Q: What does GFN1-xTB (tight binding) give for Ga5AlN6 (space group Cm) (+3% biaxial strain in the (001) plane, other dimensions held)?
A: The strain energy E$_s$ is 15.31 meV atom⁻¹ and the mean in-plane stress (negative in compression) is 5.942 GPa.

Q: What does r2SCAN give for HfZrN$_2$O (space group Cm) ((010) plane strained biaxially by +1.5%)?
A: The hole effective mass m$_h$* harmonically averaged over directions is 0.990 mₑ, the strain energy E$_s$ is 7.722 meV atom⁻¹ and the mean in-plane stress (negative in compression) is 6.880 GPa.